[HSE06 on r²SCAN geometries] InGaZnO4 in the amorphous phase, Ga atom (neighbours O at 1.82, 1.83 and 1.83 Å; H at 1.66 Å; nearest metal Ga at 2.84 Å; 1.66 Å from the defect) at an O vacancy holding one H (charge 0; as H on metal; the missing O was bonded to 1 Ga and 2 Zn; nearest metals Zn at 1.9 Å, Ga at 1.9 Å, Zn at 2.2 Å, Ga at 2.8 Å and Zn at 2.9 Å) (remark: a learned potential made the glass; the structure isn't a minimum in HSE06; this form is never the stable one in HSE06): N_s↑ − N_s↓ in the atom's PAW sphere = 0.011 electrons, p component of the local spin magnetization in the PAW sphere = 0.019 electrons, l = 2 spin population in the atom's PAW augmentation sphere = 0.003 electrons
[LAK on r²SCAN geometries] In-Ga-Zn oxide (amorphous, 4:1:1 metal atomic ratio), O atom (neighbours In at 2.15 Å (which has 5 O), In at 2.18 Å (5 O), Zn at 2.20 Å (5 O), In at 2.34 Å (6 O); 6.32 Å from the defect) at an O vacancy holding one H (charge 0; as H on metal; the missing O was bonded to 3 In and 1 Zn; nearest metals Zn at 1.6 Å, In at 2.1 Å, In at 2.2 Å, In at 3.6 Å and In at 3.6 Å) (remark: a learned potential made the glass; this form is never the stable one in HSE06): N_s↑ − N_s↓ in the atom's PAW sphere = 0.006 electrons, p component of the local spin magnetization in the PAW sphere = 0.089 electrons
[r2SCAN meta-GGA] In-Ga-Zn oxide (amorphous, 1:1:4 metal atomic ratio), O atom (neighbours Ga at 1.83 Å (which has 4 O), Ga at 1.85 Å (3 O), Zn at 1.97 Å (4 O); 2.92 Å from the defect) at an O vacancy (charge +1; the missing O was bonded to 1 In, 1 Ga and 2 Zn; nearest metals Ga at 1.8 Å, Zn at 2.0 Å, In at 2.5 Å, Zn at 2.6 Å and Ga at 3.2 Å) (remark: a learned potential made the glass; this form is never the stable one in HSE06): N_s↑ − N_s↓ in the atom's PAW sphere = 0.003 electrons, p component of the local spin magnetization in the PAW sphere = 0.057 electrons
[HSE06 on r²SCAN geometries] amorphous gallium zinc oxide with an atomic Ga:Zn ratio of 2:1, Ga atom (neighbours O at 1.86, 1.86, 1.89 and 1.94 Å; nearest metal Ga at 3.09 Å; 4.28 Å from the defect) at an O vacancy (charge +1; the missing O was bonded to 2 Ga and 2 Zn; nearest metals Ga at 1.8 Å, Ga at 2.0 Å, Zn at 2.5 Å, Zn at 2.5 Å and Zn at 2.8 Å) (remark: a learned potential made the glass; this form is never the stable one in HSE06): N_s↑ − N_s↓ in the atom's PAW sphere = 0.020 electrons, p component of the local spin magnetization in the PAW sphere = 0.013 electrons, l = 2 spin population in the atom's PAW augmentation sphere = 0.001 electrons
[LAK on r²SCAN geometries] amorphous indium zinc oxide with an atomic In:Zn ratio of 1:3, O atom (neighbours Zn at 1.91 Å (which has 4 O), Zn at 1.92 Å (3 O), Zn at 2.12 Å (5 O), Zn at 2.15 Å (5 O); 3.43 Å from the defect) at an O vacancy (charge +1; the missing O was bonded to 1 In and 3 Zn; nearest metals Zn at 1.9 Å, Zn at 2.0 Å, Zn at 2.4 Å, In at 2.6 Å and Zn at 3.1 Å) (remark: a learned potential made the glass; it may ionize in a larger cell; this form is never the stable one in HSE06): N_s↑ − N_s↓ in the atom's PAW sphere = 0.002 electrons, p component of the local spin magnetization in the PAW sphere = 0.034 electrons
[r2SCAN meta-GGA] amorphous gallium zinc oxide with an atomic Ga:Zn ratio of 1:5, O atom (neighbours Zn at 1.95 Å (which has 4 O), Zn at 1.97 Å (4 O), Zn at 1.99 Å (3 O), Zn at 2.04 Å (4 O); 3.16 Å from the defect) at an O vacancy (charge +1; the missing O was bonded to 1 Ga and 2 Zn; nearest metals Zn at 1.7 Å, Zn at 1.8 Å, Ga at 2.5 Å, Zn at 2.7 Å and Zn at 2.8 Å) (remark: a learned potential made the glass; this form is never the stable one in HSE06): N_s↑ − N_s↓ in the atom's PAW sphere = 0.004 electrons, p component of the local spin magnetization in the PAW sphere = 0.050 electrons
[r2SCAN meta-GGA] In-Ga-Zn oxide (amorphous, 2:1:3 metal atomic ratio), In atom (neighbours O at 2.11, 2.13, 2.16, 2.19 and 2.19 Å; nearest metal Zn at 2.93 Å; 2.36 Å from the defect) at an O vacancy (charge +1; the missing O was bonded to 2 In and 2 Zn; nearest metals In at 1.9 Å, Zn at 2.1 Å, In at 2.4 Å, Zn at 2.5 Å and Zn at 3.5 Å) (remark: a learned potential made the glass; this form is never the stable one in HSE06): N_s↑ − N_s↓ in the atom's PAW sphere = 0.002 electrons, p component of the local spin magnetization in the PAW sphere = 0.003 electrons, l = 2 spin population in the atom's PAW augmentation sphere = 0.003 electrons
[HSE06 on r²SCAN geometries] amorphous indium gallium oxide with an atomic In:Ga ratio of 1:1, Ga atom (neighbours O at 1.78, 1.79 and 1.90 Å; nearest metal In at 2.93 Å; 1.79 Å from the defect) at an O vacancy (charge +1; the missing O was bonded to 1 In and 2 Ga; nearest metals In at 1.5 Å, Ga at 1.8 Å, Ga at 3.5 Å, Ga at 3.5 Å and In at 3.5 Å) (remark: a learned potential made the glass; this form is never the stable one in HSE06): N_s↑ − N_s↓ in the atom's PAW sphere = 0.029 electrons, p component of the local spin magnetization in the PAW sphere = 0.064 electrons, l = 2 spin population in the atom's PAW augmentation sphere = 0.017 electrons